{"formula": "CoCu", "sg": "P4/mmm", "xc": "WC", "magnetic moment per atom [Bohr magnetons per atom]": 0.84}
{"formula": "Ru2AlO4", "sg": "Fd-3m", "xc": "DFT-PBEsol", "magnetic moment per atom [Bohr magnetons per atom]": 0.14}